[HSE] ZrMn6GaSn5 in P-6m2, cell parameters taken from ZrMn6GaPb5: density of states within about 0.4 eV of the Fermi level = 0.383 states/eV per atom, spin polarisation near the Fermi level = -18.37 %, largest spin moment on one atom = 4.289 μB
[rev-vdW-DF2] NbW3SSe7 in Cm: volume = 21 Å³/atom